DFT results

Compound & Symmetry & Case & Functional & Remark & Result \\
\hline
Ba$_{2}$ZnBi$_{2}$ & Cmc2$_{1}$ & tellurium at the bismuth position (8-fold site), 1 in 12 & r²SCAN & - & cell length a 4.910 Å; b-axis length 18.48 Å; c 8.612 Å; mean distance between the dopant and its 2 nearest neighbours 3.484 Å; per-atom volume change ΔV/V$_{0}$ 1.198 % \\
Co3Si & Pm-3m & - & r²SCAN & - & D(E) averaged from about 0.4 eV below to about 0.4 eV above E$_{F}$ 0.863 states/eV per atom; spin polarisation near the Fermi level -50.53 %; largest single-site spin moment (m$_{max}$) 1.573 Bohr magnetons \\
RuPdP & F$\bar{4}$3m & platinum at the palladium position, 1 in 8 & r²SCAN & - & D(E) averaged from about 0.4 eV below to about 0.4 eV above E$_{F}$ 0.422 states/eV per atom \\
Zr$_{3}$NbRu & R3m & - & r²SCAN & - & volume 20 Å^3/atom \\
Sr$_{2}$LaRh$_{4}$Sb$_{3}$ & P$\bar{4}$m2 & neutral missing antimony atom (4-fold site), 30-atom cell & r²SCAN & - & mean outward NN displacement Δr around the defect 0.314 Å; maximum change in position of a host atom 0.337 Å \\
Mg$_{3}$Ni$_{2}$In$_{2}$ & R$\bar{3}$m & (0001) surface plane, 13.9 Å film & BEEF-vdW & doubtful: it includes the strain energy of another functional's geometry & surface energy γ 1.0 J/m² \\
Hg$_{2}$Zn$_{5}$S$_{4}$Se$_{3}$ & Cm & neutral missing mercury atom (next to 1 S and 3 Se), 42-atom cell, from the pure elements & GGA-PBEsol & - & E$_{f}$ 1.0 eV \\
Ag$_{3}$Cu$_{2}$ & P4/mmm & (1 0 1) surface plane, 11.1 Å film & HISS & - & calculated energy gap 0.0 eV \\
PdLi$_2$I$_6$ & - & K at the Li position in a sheet, 1 in 8 & AM05 & - & ionization potential (IP) 6.1 eV \\
MgCd$_{2}$Se$_{3}$ & P$\bar{3}$m1 & (11$\bar{2}$0) surface plane, 7.9 Å film & r²SCAN & - & electron affinity χ 4.5 eV \\
In$_{5}$N$_{3}$P$_{2}$ & R3m & neutral missing phosphorus atom (site 1 of 2), 30-atom cell, from the pure elements & vdW-DF-cx & doubtful: it includes the strain energy of another functional's geometry & E$_{f}$ 0.4 eV \\
ordered In$_{0.5}$Al$_{0.5}$P$_{0.5}$As$_{0.5}$ & Cm & - & TM & doubtful: it includes the strain energy of another functional's geometry & formation energy from the elements -0.3 eV per atom \\
La$_{2}$WO$_{6}$ & Pmn2$_{1}$ & (1 0 0) surface plane, 11.0 Å film & r²SCAN & - & surface energy γ 1.0 J/m² \\
layered perovskite Sr$_{2}$VO$_{4}$ & - & chlorine at the oxygen position (next to 1 V), 1 in 20 & HSE & - & D(E) averaged from about 0.4 eV below to about 0.4 eV above E$_{F}$ 0.044 states/eV per atom; spin polarisation near the Fermi level 99.76 %; total magnetic moment per cell 6 Bohr magnetons; largest single-site spin moment (m$_{max}$) 1.031 Bohr magnetons \\
scheelite-type scandium vanadate & I4$_{1}$/a & (0 0 1) surface plane, 7.9 Å film & r²SCAN+D3(BJ) & - & electron affinity χ 5.4 eV \\
SrRhAuGa$_{2}$ & P4/nmm & (1 1 0) surface plane, 4.4 Å film & r²SCAN+D3(BJ)-ATM & - & work function Φ 3.9 eV \\